Calculated properties

compound & system & functional & remark & O 1s binding energy shift without final-state effects, relative to the O average in the defect-free film [eV] & initial-state oxygen 1s core-electron binding energy minus that of the same atom without the defect [eV] \\
\hline
a-In-Ga-O (cation ratio In:Ga = 1:1) & O atom (bonded to 1 In and 2 Ga; 3.70 Å from the defect) at an O vacancy holding one H (charge -1; as H on metal; the missing O was bonded to 4 In; nearest metals In at 2.0 Å, In at 2.1 Å, In at 2.3 Å, In at 2.4 Å and In at 3.8 Å) & r2SCAN & not checked against measurements; a learned potential made the glass; it may ionize in a larger cell; metals trap two of the electrons, and in HSE06 such forms are almost never as stable as charge +1; without the cell's charged background, about 0.2 eV higher per unit of positive charge; with the core hole its sign may differ & 0.27 & -0.12 \\
a-In–Ga–Zn–O with cation ratio In:Ga:Zn = 1:4:1 & O atom (bonded to 1 In and 2 Ga; 2.37 Å from the defect) at interstitial H (charge -1; as a hydroxyl; nearest metals Ga at 2.4 Å, Zn at 2.4 Å, Ga at 2.5 Å, Ga at 2.5 Å and In at 2.8 Å) & r2SCAN & not checked against measurements; a learned potential made the glass; metals trap two of the electrons, and in HSE06 such forms are almost never as stable as charge +1; without the cell's charged background, about 0.2 eV higher per unit of positive charge; with the core hole its sign may differ & -0.47 & -0.12 \\
amorphous In-Ga-Zn oxide (In:Ga:Zn = 1:1:2) & O atom (bonded to 2 Ga and 1 Zn; 2.65 Å from the defect) at an O vacancy with one H 3.1 Å away (charge -1; as H on metal; the missing O was bonded to 2 Ga and 1 Zn; the metals nearest to the vacant site are In at 1.8 Å, Zn at 2.1 Å, Ga at 2.7 Å, In at 3.0 Å and Ga at 3.1 Å) & r2SCAN & not checked against measurements; a learned potential made the glass; it may ionize in a larger cell; metals trap two of the electrons, and in HSE06 such forms are almost never as stable as charge +1; without the cell's charged background, about 0.2 eV higher per unit of positive charge; with the core hole its sign may differ & -0.10 & 0.14 \\
amorphous In-Ga oxide (In:Ga = 1:2) & O atom (bonded to 1 In and 2 Ga; 3.87 Å from the defect) at an O vacancy holding one H (charge +1; as H on metal; the missing O was bonded to 3 Ga; nearest metals Ga at 1.7 Å, Ga at 1.9 Å, Ga at 2.2 Å, In at 3.2 Å and Ga at 3.7 Å) & r2SCAN & not checked against measurements; a learned potential made the glass; includes a lasting rearrangement of the glass; without the cell's charged background, about 0.2 eV higher per unit of positive charge; with the core hole its sign may differ & -0.08 & -0.03 \\
a-In-Zn-O (cation ratio In:Zn = 1:5) & O atom (bonded to 4 Zn; 3.04 Å from the defect) at an O vacancy holding one H (charge +1; as H on metal; the missing O was bonded to 2 In and 2 Zn; nearest metals Zn at 2.0 Å, Zn at 2.0 Å, In at 2.2 Å, In at 2.9 Å and Zn at 3.2 Å) & r2SCAN & not checked against measurements; a learned potential made the glass; without the cell's charged background, about 0.2 eV higher per unit of positive charge; with the core hole its sign may differ & 0.13 & 0.14 \\
amorphous In-Ga-Zn oxide (In:Ga:Zn = 3:2:1) & O atom (neighbours Ga at 1.88 Å (which has 4 O), Zn at 1.97 Å (4 O), In at 2.05 Å (5 O); 2.72 Å from the defect) at an O vacancy (charge 0; the missing O was bonded to 1 In and 2 Ga; nearest metals Ga at 1.5 Å, In at 1.9 Å, Ga at 2.2 Å, Ga at 3.4 Å and Ga at 3.5 Å) & r2SCAN & not checked against measurements; a learned potential made the glass; with the core hole its sign may differ & 0.21 & 0.35 \\
a-In–Ga–Zn–O with cation ratio In:Ga:Zn = 5:1:3 & O atom (bonded to 2 In and 1 Ga; 3.28 Å from the defect) at an O vacancy (charge +2; the missing O was bonded to 2 In and 2 Zn; nearest metals Zn at 2.4 Å, In at 2.6 Å, Zn at 2.6 Å, In at 2.7 Å and In at 3.3 Å) & r2SCAN & not checked against measurements; a learned potential made the glass; includes a lasting rearrangement of the glass; without the cell's charged background, about 0.2 eV higher per unit of positive charge; with the core hole its sign may differ & -0.06 & -0.18 \\
a-In–Ga–Zn–O with cation ratio In:Ga:Zn = 1:2:1 & O atom (bonded to 1 Ga and 2 Zn; 2.97 Å from the defect) at an O vacancy (charge 0; the missing O was bonded to 2 Ga and 2 Zn; nearest metals Ga at 1.3 Å, Zn at 1.8 Å, Zn at 2.0 Å, Ga at 2.4 Å and Ga at 3.2 Å) & r2SCAN & not checked against measurements; a learned potential made the glass; includes a lasting rearrangement of the glass; with the core hole its sign may differ & 0.25 & 0.17 \\
a-Ga-Zn-O (cation ratio Ga:Zn = 5:1) & O atom (bonded to 3 Ga; 2.43 Å from the defect) at an O vacancy holding one H (charge +1; as H on metal; the missing O was bonded to 3 Ga; nearest metals Ga at 1.7 Å, Ga at 2.3 Å, Ga at 2.5 Å, Ga at 2.9 Å and Ga at 3.3 Å) & r2SCAN & not checked against measurements; a learned potential made the glass; without the cell's charged background, about 0.2 eV higher per unit of positive charge; with the core hole its sign may differ & -0.34 & 0.18 \\
a-In-Zn-O (cation ratio In:Zn = 2:1) & O atom (bonded to 3 In; 3.43 Å from the defect) at an O vacancy holding one H (charge -1; as H on metal; the missing O was bonded to 2 In and 2 Zn; nearest metals Zn at 1.8 Å, In at 1.8 Å, Zn at 2.3 Å, In at 2.3 Å and Zn at 3.3 Å) & r2SCAN & not checked against measurements; a learned potential made the glass; the structure isn't a minimum in HSE06; it may ionize in a larger cell; metals trap two of the electrons, and in HSE06 such forms are almost never as stable as charge +1; without the cell's charged background, about 0.2 eV higher per unit of positive charge; with the core hole its sign may differ & -0.16 & 0.05 \\
a-In–Ga–Zn–O with cation ratio In:Ga:Zn = 2:3:1 & O atom (bonded to 2 In and 1 Ga; to 2 In, 1 Ga and 1 Zn without the defect; 3.37 Å from the defect) at interstitial H (charge +1; as a hydroxyl; nearest metals Ga at 2.6 Å, Zn at 2.6 Å, In at 2.7 Å, In at 2.7 Å and In at 2.7 Å) & r2SCAN & not checked against measurements; a learned potential made the glass; the structure isn't a minimum in HSE06; includes a lasting rearrangement of the glass; without the cell's charged background, about 0.2 eV higher per unit of positive charge; with the core hole its sign may differ & -0.43 & -0.39 \\
amorphous In-Ga-Zn oxide (In:Ga:Zn = 1:3:6) & O atom (bonded to 1 In, 1 Ga and 1 Zn; 2.68 Å from the defect) at an O vacancy (charge +2; the missing O was bonded to 1 Ga and 3 Zn; nearest metals Zn at 2.0 Å, Zn at 2.5 Å, Zn at 2.8 Å, Zn at 2.8 Å and Ga at 3.0 Å) & r2SCAN & not checked against measurements; a learned potential made the glass; includes a lasting rearrangement of the glass; without the cell's charged background, about 0.2 eV higher per unit of positive charge; with the core hole its sign may differ & 0.32 & 0.28 \\
amorphous Ga2O3 & O atom (bonded to 2 Ga; to 3 Ga without the defect; 2.53 Å from the defect) at an O vacancy (charge +2; the missing O was bonded to 3 Ga; nearest metals Ga at 2.4 Å, Ga at 2.5 Å, Ga at 2.7 Å, Ga at 3.1 Å and Ga at 3.7 Å) & r2SCAN & not checked against measurements; a learned potential made the glass; includes a lasting rearrangement of the glass; without the cell's charged background, about 0.2 eV higher per unit of positive charge; with the core hole its sign may differ & -0.10 & -0.12 \\
a-Ga-Zn-O (cation ratio Ga:Zn = 1:1) & O atom (bonded to 1 Ga and 2 Zn; 3.24 Å from the defect) at an O vacancy holding two H (charge +2; as one H on metal and a hydroxyl; the missing O was bonded to 2 Ga and 1 Zn; nearest metals Zn at 1.7 Å, Ga at 1.8 Å, Ga at 3.0 Å, Ga at 3.1 Å and Ga at 3.6 Å) & r2SCAN & not checked against measurements; a learned potential made the glass; includes a lasting rearrangement of the glass; without the cell's charged background, about 0.2 eV higher per unit of positive charge; with the core hole its sign may differ & 0.06 & 0.12 \\
amorphous Ga-Zn oxide (Ga:Zn = 2:1) & O atom (neighbours Ga at 1.85 Å (which has 4 O), Zn at 1.87 Å (3 O), Zn at 1.96 Å (4 O); 2.86 Å from the defect) at an O vacancy holding one H (charge +1; as H on metal; the missing O was bonded to 2 Ga and 1 Zn; nearest metals Ga at 2.1 Å, Zn at 2.4 Å, Ga at 2.5 Å, Ga at 2.6 Å and Zn at 3.2 Å) & r2SCAN & not checked against measurements; a learned potential made the glass; without the cell's charged background, about 0.2 eV higher per unit of positive charge; with the core hole its sign may differ & 0.10 & 0.61 \\
a-In-Zn-O (cation ratio In:Zn = 1:2) & O atom (bonded to 4 Zn; 2.63 Å from the defect) at interstitial H (charge -1; as a hydroxyl; nearest metals Zn at 2.2 Å, In at 2.5 Å, Zn at 2.5 Å, Zn at 2.6 Å and Zn at 2.7 Å) & r2SCAN & not checked against measurements; a learned potential made the glass; it may ionize in a larger cell; metals trap two of the electrons, and in HSE06 such forms are almost never as stable as charge +1; includes a lasting rearrangement of the glass; without the cell's charged background, about 0.2 eV higher per unit of positive charge; with the core hole its sign may differ & -0.18 & -0.31 \\